Computed values

rev-vdW-DF2 gives CH2CC adsorbed on Al-terminated Al3Ti(110) (remark: this method missed its lab check) a formation energy relative to CH₄(g) and H₂(g) of 3.93 eV. RPBE-D3//r2SCAN+rVV10 predicts that ClF3 adsorbed on Si(100)-(2×1), with one H on each dimer atom (coverage 0.85 per nm², reacted: split into Cl (on Si) and 3 × F (on Si), 3 Cl-F bonds opened) (remark: not checked against measurements; other products may be lower) has an energy of reactive adsorption from the gas phase, negative for exothermic adsorption of -10.01 eV. r2SCAN+rVV10 predicts that wurtzite-type Al₀.₈₃Sc₀.₁₇N with gallium substituted on 8.33% of the cation sites (stress-free, Al₃₆Sc₈Ga₄N₄₈ SQS supercell, one configuration) (remark: this method missed its lab check) has a basal-plane high-frequency permittivity ε∞,11, 3 ∥ c of 4.69 and an εzz^∞ (z ∥ c) of 4.89. harmonic transition-state theory on rev-vdW-DF2 predicts that the reaction MoO2Cl2* + SiH3* → MoO2Cl* + SiH3Cl* on Si-terminated hexagonal MoSi2(10-11) (remark: this method missed its lab check on barriers; further bonds break past the saddle) has a log10(kf/s⁻¹) at 200 °C, per site at unit coverages of 1.9, a log10(kf/s⁻¹) at 300 °C, per site at unit coverages of 3.7, a log10(kf/s⁻¹) at 400 °C, per site at unit coverages of 5.0 and a log10 of the backward rate constant in site⁻¹ s⁻¹ at 300 °C and unit coverages of 6.9. RPBE//rev-vdW-DF2 gives the reaction Ru(acac)2(CO)2(g) + 6 NH3(g) → Ru(s) + 6 HCN(g) + 6 CO(g) + 13 H2(g) (acac: acetylacetonate) (remark: this method missed its lab check, putting depositions too far uphill) a ΔE_rxn (electronic) of 19.05 eV, a Gibbs reaction energy at 200 °C, all gases at 1 bar each of 3.77 eV, a Gibbs reaction energy at 300 °C, all gases at 1 bar each of 1.29 eV and a Gibbs reaction energy at 400 °C, all gases at 1 bar each of -1.22 eV. GGA-PBEsol gives Si-doped wurtzite AlN with Si on 12.5% of cation sites and charge-compensating vacancies on 4.17% of cation sites (stress-free, Al₄₀Si₆N₄₈ SQS supercell, one configuration) (remark: the same calculation in HSE06 missed its lab check) a theoretical band gap (counting any defect levels) of 2.74 eV. rev-vdW-DF2//r2SCAN+rVV10 predicts that the reaction Zn* + 2 CF3COOH(g) → Zn vacancy holding 2 H + Zn(CF3COO)2(g) at a top Zn atom (originally bonded to 3 O) on pristine wurtzite ZnO(101̄0) (surface unit cell of 1.34 nm²) (remark: r2SCAN+rVV10 missed its lab check on which materials etch) has a total reaction energy per atom removed of -0.32 eV. r²SCAN gives InP (F-43m) with Ge on 1.56% of the In sites (3.1×10²⁰ cm⁻³) (periodic array of neutral dopants, at the undoped r2SCAN+rVV10 lattice, site symmetry -43m) (remark: not checked against measurements) an average Ge nearest-neighbor distance of 2.430 Å, a shift of Ge away from its nominal lattice site of 0.00 Å and an average first-shell distance around the replaced atom in the undoped lattice of 2.549 Å.